First-principles data

r2SCAN with HSE06 band edges run on polar orthorhombic ZrO2, Si at an interstitial site (Si_i), under the most favourable growth conditions for the dopant, Δμ_Si = -0.07 eV relative to the elemental phase (remark: a lower state may be missing; the guest may have taken a host atom's site; not checked against measurements) finished: energy of formation for net charge -4 with the electron chemical potential at the VBM = 25.05 eV
r2SCAN+rVV10 run on amorphous SiOCN network in which 11% of the atoms are hydrogen (simulation cell Si40O40N18C10H14), reaction Si-C + H2S → Si-SH + H-C of one molecule with one Si-C bond, minimum over the sampled bonds of this type (remark: barely checked against measurements; the glass is a bond-switching model; probably about 0.2 eV too low, to judge by coupled cluster on molecules; includes a lasting rearrangement of the glass) finished: relative TS energy ΔE_TS (w.r.t. the gas-phase reactant and guest-free glass) = 1.19 eV
HSE06 run on cubic BAs in F-43m, vanadium (V, which isn't a vacancy) on B's site, in its lowest form at each charge (remark: a charge isn't stable at this strain; not checked against measurements) finished: thermodynamic transition level 0/-1 above the valence band edge for +2% biaxial strain on (001), in the most stable defect orientation = 1.523 eV
ωB97M-V/C-PCM//B3LYP-D4 with no outer waters run on the aqueous equilibrium [Zr(OH)2(H2O)6]²⁺ + C6H6O3 ⇌ [Zr(C6H5O3)(OH)(H2O)4]²⁺ + 3 H2O, ligand, in any protonation state: maltolate (remark: not checked against measurements, and ωB97M-V/SMD's mean absolute error on binding constants is 9.3 log units) finished: decimal logarithm of the equilibrium constant K at 25 °C = 12.1
PBEsol run on polar orthorhombic (Pca21) Hf0.75Zr0.25O2 with Ti on 6.25% of the cation sites, stress-free, one SQS (Hf23Zr7Ti2O64), homogeneous switching, polar layers become spacers and spacers become polar (remark: not checked against measurements) finished: energy difference between the reversed and initial states at fixed dopant positions = -1.1 meV per formula unit, c-axis spontaneous polarization, half the polarization change on switching = 54.4 μC/cm²
r2SCAN on r2SCAN+rVV10 geometries run on uncovered (110) face of tantalum, surface Ta atom (bonded to 2 H and 10 Ta, and to C and Si of the adsorbate; 0.2 Å above the adsorbate-free surface's top heavy atom) beside reacted SiHMe3 (split into C3H9Si (on Ta) and H (on Ta)), surface coverage 0.81 nm⁻² (remark: other products may be lower) finished: Bader atomic charge q(Ta) in the electronic ground state = 0.37 e, Bader charge on core-ionised Ta, counting the hole's positive charge = -0.34 e
HSE06 on r2SCAN geometries run on amorphous indium gallium oxide with an atomic In:Ga ratio of 1:2, O atom (bonded to 2 In and 1 Ga; 3.46 Å from the defect) at interstitial H (charge -1; as a hydroxyl; nearest metals Ga at 2.4 Å, Ga at 2.6 Å, In at 2.6 Å, Ga at 2.7 Å and In at 3.0 Å) (remark: such values missed their lab check; a learned potential made the glass; metals trap two of the electrons, and in HSE06 such forms are almost never as stable as charge +1) finished: ¹⁷O quadrupolar coupling constant C_Q = 4.80 MHz
HSE06 run on N dangling bond (backed by two Si) near the interface of Si3N4 on GaN(1-100), 3.4 Å into the amorphous Si3N4 from interface 2, total charge 0, reaction: N• + H2 → N-H + H (remark: one path at one site in one model; the released atom ends up bonded, not free; not checked against measurements) finished: IS energy referenced to the separated reactants, neutral dangling bond and gas-phase H2 = 0.53 eV